DFT results

formula & symmetry & method & calculated volume deformation potential of the minimum direct band gap [eV] \\
\hline
AuPS$_{4}$ & P-1, no. 2 & rev-vdW-DF2 & -0.73 \\